DFT results

With PBEsol, we obtain for neutral antisite Ag on the Au sublattice in Ag2 Au1 in I4_1/amd (24 atoms per supercell) (remark: doubtful: it relaxed to a cell whose proportions differ from the given one's by over 8%) a density of states within about 0.4 eV of the Fermi level of 0.300 states/eV per atom. Calculations on Co1 Hf3 In2 Zr3 in P-62m with r2SCAN yield a reflectance at 589 nm of 51.29 %, a refractive index at 589 nm of 2.935, an extinction coefficient at 589 nm of 2.935, a refractive index at 193 nm of 1.556 and an extinction coefficient at 193 nm of 1.951. With PBEsol, we obtain for Ta3Nb2Fe in Cmmm a density of states within about 0.2 eV of the Fermi level of 0.880 states/eV per atom, a spin polarisation near the Fermi level of 1.66 %, a shear modulus (Hill average) of 56.78 GPa, a Young's modulus (Hill average) of 156.1 GPa, a largest spin moment on one atom of 0.426 μB and a Poisson's ratio (Hill average) of 0.374. Calculations on Ta substituting for Nb in A15 Nb3Ge in Pm-3n (1 in 24) with r2SCAN+rVV10 yield a substitution energy of 0.16 eV. With HSE06, we obtain for a neutral In vacancy (next to 2 Hf, 4 In and 6 Ti) in HfTi5In6 in Immm (36-atom cell) a density of states within about 0.4 eV of the Fermi level of 0.560 states/eV per atom. Calculations on a (010)-oriented Cd3 O2 S1 surface in Cc (5.7 Å thick layer) with r2SCAN yield a surface energy of 0.59 J/m2. With SCAN+rVV10, we obtain for a (110)-oriented Ag1 Zn4 surface in I4/m (4.3 Å thick layer) a calculated band gap of 0.00 eV. Calculations on a Li atom occupying a Mg lattice site in Ga1 Mg1 Pt2 in I4/mmm (on 1 of 8 sublattice sites) with PET-OMat-S (machine-learned potential) yield a substitution energy of -0.10 eV. With PBEsol, we obtain for Ta3 Te4 in P6_3/m (remark: without LO-TO splitting) a highest zone-center phonon frequency of 207 cm-1. Calculations on a Ni atom occupying a Pt lattice site in Pd1 Pt2 Rh1 Sc4 in R-3m (on 1 of 8 sublattice sites) with HSE06 yield a substitution energy of 1.88 eV. Calculations on a neutral Sr vacancy in Ir1 Sr2 Zn7 in P-4m2 (30 atoms per supercell) with HSE06 yield a density of states within about 0.4 eV of the Fermi level of 0.414 states/eV per atom. Calculations on a (10-10)-oriented F6 Ni1 Pd1 surface in R-3 (5.7 Å thick layer) with r2SCAN+rVV10 yield a work function of 7.86 eV. With WC, we obtain for the (010) surface of TiTaAl4 in Cmcm (18.2 Å film) (remark: doubtful: it includes the strain energy of another functional's geometry) a surface energy of 1.98 J/m2. Calculations on a Li atom occupying a Cu lattice site in CuAu-ordered CuInS2 (on 1 of 8 sublattice sites) with r2SCAN yield a substitution energy of -1.94 eV. Calculations on Ga substituting for Ta in wolframite-type ScTaO4 in P2/c (1 in 4) with HSE06 yield a lattice constant a of 4.769 Å, a lattice constant b of 5.700 Å, a lattice constant c of 5.125 Å, a mean distance from the doped site to its 6 nearest neighbours of 1.980 Å and a change in volume per atom of -0.063 %. Calculations on BaYCo4P4 in P4/mmm with PBEsol+SOC yield a density of states within about 0.2 eV of the Fermi level of 0.745 states/eV per atom.